According to mBJ, selenium replacing magnesium (Se_Mg) in MgGeP₂ (I-42d) (substituted fraction x = 1/8) has a theoretical widest gap near the Fermi level of 1.541 eV and a theoretical gap between filled and empty levels of 1.541 eV. Measurements on undoped MgGeP2 (sphalerite, F-43m) find a band gap of 2.0 eV.

According to HSE, a neutral vacant tin site (Va_Sn) (site 1 of 3) in ordered Sn₀.₅Ge₀.₅Te (C2) (36 atoms per supercell) has a theoretical widest gap near the Fermi level of 0.573 eV and a theoretical gap between filled and empty levels of 0.000 eV.

At the HSE level, In substituting for Cd (site 3 of 3) in Cd3HgZn4S8 (Pm) (1 in 6) (remark: doubtful: the run may have ended in a false, metastable or unconverged electronic or spin state) shows a theoretical widest gap near the Fermi level of 1.885 eV.

At the revPBE0 level, NbFeBa₂O₆ (Fm-3m) (remark: not the ground state) shows a theoretical widest gap near the Fermi level of 3.440 eV, a theoretical gap between filled and empty levels of 3.440 eV and a largest spin moment on one atom of 4.240 μB.